1. 4H-SiC [P6$_3$mc], chlorine replacing carbon complexed with antisite carbon on the silicon sublattice, 4H polytype, charge +2, spin 1/2, on the hexagonal site of Si and the quasi-cubic site of C, about Cs symmetry, nucleus: C with 3 C at 1.56 to 1.57 Å, part of the defect and with the most spin: HSE06 hybrid DFT smallest-magnitude principal value of the ¹³C hyperfine tensor 41.8 MHz, intermediate-magnitude principal value of the ¹³C hyperfine tensor 41.9 MHz, principal ¹³C hyperfine coupling constant of largest magnitude 225 MHz, core-polarization contribution to the ¹³C isotropic hyperfine coupling constant -73.7 MHz